{"formula": "La8AuZn2", "sg": "C2/m", "case": "(010) surface, 7.8 Å film", "xc": "DFT-PBEsol", "γ_surf [J/m^2]": 0.91}
{"formula": "AgZrHf", "sg": "I4mm, no. 107", "case": "(100)-oriented surface, 8.0 Å thick film", "xc": "r2SCAN+D3(BJ)-ATM+SOC", "remark": "doubtful: it includes the strain energy of another functional's geometry", "γ_surf [J/m^2]": 2.16}
{"formula": "SnAuPd", "sg": "I4mm, no. 107", "case": "(110)-oriented surface, 10.0 Å thick film", "xc": "r2SCAN+SOC", "remark": "doubtful: it includes the strain energy of another functional's geometry", "γ_surf [J/m^2]": 0.54}
{"formula": "KFrCl2", "sg": "R-3m, no. 166", "case": "(11-20)-oriented surface, 9.3 Å thick film", "xc": "hybrid DFT (HSE06)", "γ_surf [J/m^2]": 0.19}
{"formula": "Mg3Ga", "sg": "P-6m2", "case": "(11-20) surface, 6.4 Å film", "xc": "hybrid DFT (HSE06)", "remark": "doubtful: it includes the strain energy of another functional's geometry", "γ_surf [J/m^2]": 0.70}
{"formula": "HfO2", "sg": "Pmn2_1, no. 31", "case": "(100)-oriented surface, 6.8 Å thick film", "xc": "DFT (r2SCAN)", "γ_surf [J/m^2]": 1.78}
{"formula": "Ti2CO", "sg": "I4_1/amd, no. 141", "case": "(110)-oriented surface, 7.5 Å thick film", "xc": "hybrid DFT (HSE06)", "remark": "doubtful: it includes the strain energy of another functional's geometry", "γ_surf [J/m^2]": 2.84}
{"formula": "InAu5Pd6", "sg": "Immm, no. 71", "case": "(001)-oriented surface, 6.2 Å thick film", "xc": "r2SCAN+SOC", "remark": "doubtful: it includes the strain energy of another functional's geometry", "γ_surf [J/m^2]": 1.38}
{"formula": "LaOH", "sg": "F-43m, no. 216", "case": "(110)-oriented surface, 9.9 Å thick film", "xc": "DFT (LDA)", "remark": "doubtful: it includes the strain energy of another functional's geometry", "γ_surf [J/m^2]": 0.95}
{"formula": "In2Li3", "sg": "R-3m, no. 166", "case": "(10-11)-oriented surface, 7.8 Å thick film", "xc": "DFT (r2SCAN)", "remark": "doubtful: it includes the strain energy of another functional's geometry", "γ_surf [J/m^2]": 0.71}
{"formula": "Co2Fe8Si", "sg": "C2/m, no. 12", "case": "(100)-oriented surface, 13.7 Å thick film", "xc": "DFT-PBEsol", "γ_surf [J/m^2]": 3.15}
{"formula": "ordered Cd0.75Hg0.25S0.5Te0.5", "sg": "P3m1, no. 156", "case": "(11-20)-oriented surface, 8.7 Å thick film", "xc": "AM05", "remark": "doubtful: it includes the strain energy of another functional's geometry", "γ_surf [J/m^2]": 0.15}
{"formula": "TlCdCsCl6", "sg": "P312, no. 149", "case": "(11-20)-oriented surface, 10.2 Å thick film", "xc": "r2SCAN+D3(BJ)-ATM", "γ_surf [J/m^2]": 0.23}
{"formula": "PdIrGe2", "sg": "Pmn2_1, no. 31", "case": "(100)-oriented surface, 7.3 Å thick film", "xc": "hybrid DFT (HSE06)", "remark": "doubtful: it includes the strain energy of another functional's geometry", "γ_surf [J/m^2]": 1.68}
{"formula": "AlIn4N2As3", "sg": "R3m, no. 160", "case": "(11-20)-oriented surface, 3.9 Å thick film", "xc": "hybrid DFT (HSE06)", "remark": "doubtful: it includes the strain energy of another functional's geometry", "γ_surf [J/m^2]": 0.28}
{"formula": "Ca4AuSnN2", "sg": "Amm2", "case": "(110) surface, 5.7 Å film", "xc": "hybrid DFT (HSE06)", "remark": "doubtful: it includes the strain energy of another functional's geometry", "γ_surf [J/m^2]": 0.78}
{"formula": "CuNiCoTi", "sg": "P4mm, no. 99", "case": "(110)-oriented surface, 8.4 Å thick film", "xc": "PET-OMat-S (machine-learned potential)", "γ_surf [J/m^2]": 1.78}
{"formula": "Mo8Cr", "sg": "I4/mmm", "case": "(100) surface, 9.3 Å film", "xc": "HSEsol", "remark": "doubtful: it includes the strain energy of another functional's geometry", "γ_surf [J/m^2]": 3.73}
{"formula": "YLa2Mg", "sg": "I-4m2, no. 119", "case": "(100)-oriented surface, 4.9 Å thick film", "xc": "DFT-PBEsol", "γ_surf [J/m^2]": 0.85}
{"formula": "Cu2Au3Zr3", "sg": "P-62m, no. 189", "case": "(10-10)-oriented surface, 5.9 Å thick film", "xc": "DFT (r2SCAN)", "γ_surf [J/m^2]": 2.05}
{"formula": "ordered In0.25Ga0.75P0.75Sb0.25", "sg": "P3m1, no. 156", "case": "(11-20)-oriented surface, 6.0 Å thick film", "xc": "PET-OMat-S (machine-learned potential)", "γ_surf [J/m^2]": 0.49}
{"formula": "Cu6Ag", "sg": "R-3, no. 148", "case": "(11-20)-oriented surface, 10.2 Å thick film", "xc": "EAM (force field)", "γ_surf [J/m^2]": 1.31}
{"formula": "ZrTi2Nb2N5", "sg": "I4mm", "case": "(110) surface, 8.7 Å film", "xc": "DFT-PBEsol", "γ_surf [J/m^2]": 1.37}
{"formula": "Ru2MnAs", "sg": "Fm-3m, no. 225", "case": "(110)-oriented surface, 6.3 Å thick film", "xc": "DFT (LDA)", "remark": "doubtful: it includes the strain energy of another functional's geometry", "γ_surf [J/m^2]": 1.81}
{"formula": "Mo6Ti", "sg": "Fmmm, no. 69", "case": "(100)-oriented surface, 6.3 Å thick film", "xc": "MACE-MPA-0 (machine-learned potential)", "γ_surf [J/m^2]": 3.00}
{"formula": "TlI3", "sg": "Pnma, no. 62", "case": "(001)-oriented surface, 14.4 Å thick film", "xc": "DFT (r2SCAN)", "γ_surf [J/m^2]": 0.08}
{"formula": "ZnAg3Y4", "sg": "P4/mmm, no. 123", "case": "(110)-oriented surface, 10.1 Å thick film", "xc": "hybrid DFT (HSE06)", "remark": "doubtful: it includes the strain energy of another functional's geometry", "γ_surf [J/m^2]": 1.09}
{"formula": "MoTiC2", "sg": "R-3m, no. 166", "case": "(10-10)-oriented surface, 3.5 Å thick film", "xc": "N12-SX", "remark": "doubtful: it includes the strain energy of another functional's geometry", "γ_surf [J/m^2]": 3.09}
{"formula": "Y5P4S", "sg": "I4/m", "case": "(100) surface, 8.8 Å film", "xc": "SevenNet-0 (machine-learned potential)", "γ_surf [J/m^2]": 0.97}
{"formula": "Sc2SbS", "sg": "R-3m, no. 166", "case": "(11-20)-oriented surface, 9.5 Å thick film", "xc": "r2SCAN+rVV10+SOC", "remark": "doubtful: it includes the strain energy of another functional's geometry", "γ_surf [J/m^2]": 1.13}
{"formula": "ordered Zr0.5Ti0.5O2", "sg": "P-42_1m, no. 113", "case": "(100)-oriented surface, 9.4 Å thick film", "xc": "DFT (LDA)", "remark": "doubtful: it includes the strain energy of another functional's geometry", "γ_surf [J/m^2]": 1.17}
{"formula": "VGaO2", "sg": "R-3m", "case": "(11-20) surface, 5.5 Å film", "xc": "PET-MAD-S 1.6 (machine-learned potential)", "γ_surf [J/m^2]": 1.40}